First-principles data

Cs2K2Zn4Sb3P (Cm, #8) was studied in r2SCAN, where its average distance from Sb to its 3 nearest neighbors equals 2.603 Å and its average distance from P to its 3 nearest neighbors equals 2.445 Å.